r2SCAN+rVV10 run on Cu adatom on Al(111), unreacted with the surface (remark: this method missed its lab check) finished: Eb = E_slab + E_atom − E_slab+atom = 3.08 eV
GGA-PBEsol run on single Au adatom on α-cristobalite SiO2(101) with 4.9 single silanols per nm², unreacted with the surface (remark: the same calculation in r2SCAN+rVV10 missed its lab check) finished: Eb = E_slab + E_atom − E_slab+atom = 0.45 eV
RPBE run on a single In adatom on Ru(0001), with a quarter layer of O in hcp hollows (2×2), unreacted with the surface (remark: the same calculation in r2SCAN+rVV10 missed its lab check) finished: Eb = E_slab + E_atom − E_slab+atom = 2.38 eV
GGA-PBEsol run on a single W adatom on monolayer 1T-SnS2, including any reaction with the surface (remark: the same calculation in r2SCAN+rVV10 missed its lab check; it reacts with the surface, and a lower structure may well be missing) finished: Eb = E_slab + E_atom − E_slab+atom = 7.58 eV
GGA-PBEsol run on single rhodium atom supported on bare α-Al2O3(0001), unreacted with the surface (remark: the same calculation in r2SCAN+rVV10 missed its lab check) finished: Eb = E_slab + E_atom − E_slab+atom = 2.47 eV
r2SCAN+rVV10 run on single Cu adatom on TiN(111), with a full layer of O in the places of the next N, and H on one O in three, unreacted with the surface (remark: this method missed its lab check; the intact adatom is only metastable; an idealized termination) finished: Eb = E_slab + E_atom − E_slab+atom = 1.22 eV
HSE06+D3(BJ)//r2SCAN+rVV10 run on lone Ni atom adsorbed on H-covered Si(100)-2×1 (two H per dimer, one on each Si atom), including any reaction with the surface (remark: the same calculation in r2SCAN+rVV10 missed its lab check; an atom lies within the surface; it reacts with the surface, and a lower structure may well be missing) finished: Eb = E_slab + E_atom − E_slab+atom = 3.35 eV
RPBE run on single Ir adatom on clean RuO2(110), unreacted with the surface (remark: the same calculation in r2SCAN+rVV10 missed its lab check; rests on an intact structure that is metastable against reacting with the surface; the slab's magnetism may be an artefact) finished: Eb = E_slab + E_atom − E_slab+atom = 3.62 eV
r2SCAN+rVV10 run on Rh adatom on Ti(0001), unreacted with the surface (remark: this method missed its lab check; the slab's magnetism may be an artefact) finished: Eb = E_slab + E_atom − E_slab+atom = 6.31 eV
GGA-PBEsol run on In adatom on Cu(100), unreacted with the surface (remark: the same calculation in r2SCAN+rVV10 missed its lab check) finished: Eb = E_slab + E_atom − E_slab+atom = 3.13 eV
GGA-PBEsol run on a single W adatom on bare θ-TaN(0001), ending in Ta, unreacted with the surface (remark: the same calculation in r2SCAN+rVV10 missed its lab check) finished: Eb = E_slab + E_atom − E_slab+atom = 7.17 eV
HSE06+D3(BJ)//r2SCAN+rVV10 run on single Pt adatom on a free monolayer of MoS2, with one top S in 16 missing, unreacted with the surface (remark: the same calculation in r2SCAN+rVV10 missed its lab check) finished: Eb = E_slab + E_atom − E_slab+atom = 5.83 eV
r2SCAN+rVV10 run on single Co adatom on clean GaN(10-10), unreacted with the surface (remark: this method missed its lab check) finished: Eb = E_slab + E_atom − E_slab+atom = 2.80 eV
rev-vdW-DF2 run on single Ru adatom on one-layer MoSe2, unreacted with the surface (remark: the same calculation in r2SCAN+rVV10 missed its lab check) finished: Eb = E_slab + E_atom − E_slab+atom = 2.80 eV
RPBE run on single Au adatom on clean TaC(100), unreacted with the surface (remark: the same calculation in r2SCAN+rVV10 missed its lab check) finished: Eb = E_slab + E_atom − E_slab+atom = 2.07 eV
HSE06+D3(BJ)//r2SCAN+rVV10 run on single Cu adatom on hydroxylated monoclinic HfO2(-111), with 2.3 terminal OH and 2.3 bridging OH per nm², unreacted with the surface (remark: the same calculation in r2SCAN+rVV10 missed its lab check) finished: Eb = E_slab + E_atom − E_slab+atom = 1.08 eV
rev-vdW-DF2 run on single Ru adatom on Si0.5Ge0.5(100)-(2×1), with one H on each dimer atom, including any reaction with the surface (remark: the same calculation in r2SCAN+rVV10 missed its lab check; an atom lies within the surface; it reacts with the surface, and a lower structure may well be missing) finished: Eb = E_slab + E_atom − E_slab+atom = 4.39 eV
rev-vdW-DF2 run on lone Cu atom adsorbed on H-covered Ge(100)-2×1 (two H per dimer, one on each Ge atom), unreacted with the surface (remark: the same calculation in r2SCAN+rVV10 missed its lab check; an atom lies within the surface) finished: Eb = E_slab + E_atom − E_slab+atom = 1.69 eV
RPBE run on Co adatom on Ag(111), unreacted with the surface (remark: the same calculation in r2SCAN+rVV10 missed its lab check) finished: Eb = E_slab + E_atom − E_slab+atom = 1.87 eV
rev-vdW-DF2 run on single W adatom on β-Si3N4(10-10) with 4.5 NH2 and 4.5 NH per nm², unreacted with the surface (remark: the same calculation in r2SCAN+rVV10 missed its lab check; may include a change of the surface itself; rests on an intact structure that is metastable against reacting with the surface) finished: Eb = E_slab + E_atom − E_slab+atom = 1.22 eV
rev-vdW-DF2 run on single Co adatom on clean MgO(100), unreacted with the surface (remark: the same calculation in r2SCAN+rVV10 missed its lab check) finished: Eb = E_slab + E_atom − E_slab+atom = 1.32 eV
GGA-PBEsol run on single In adatom on one-layer WSe2, unreacted with the surface (remark: the same calculation in r2SCAN+rVV10 missed its lab check) finished: Eb = E_slab + E_atom − E_slab+atom = 0.98 eV
r2SCAN+rVV10 run on graphene-supported single Ru adatom, unreacted with the surface (remark: this method missed its lab check) finished: Eb = E_slab + E_atom − E_slab+atom = 1.40 eV
r2SCAN+rVV10 run on individual rhodium adatom on the surface of monolayer 1T-PtSe2, unreacted with the surface (remark: this method missed its lab check) finished: Eb = E_slab + E_atom − E_slab+atom = 2.94 eV
HSE06+D3(BJ)//r2SCAN+rVV10 run on single Ir adatom on bare rutile TiO2(110), unreacted with the surface (remark: the same calculation in r2SCAN+rVV10 missed its lab check; depends on the slab's thickness) finished: Eb = E_slab + E_atom − E_slab+atom = 2.42 eV
RPBE run on Sn adatom on W(110), unreacted with the surface (remark: the same calculation in r2SCAN+rVV10 missed its lab check) finished: Eb = E_slab + E_atom − E_slab+atom = 3.89 eV
HSE06+D3(BJ)//r2SCAN+rVV10 run on individual cobalt adatom on the surface of monolayer 1T-HfS2, unreacted with the surface (remark: the same calculation in r2SCAN+rVV10 missed its lab check) finished: Eb = E_slab + E_atom − E_slab+atom = 2.59 eV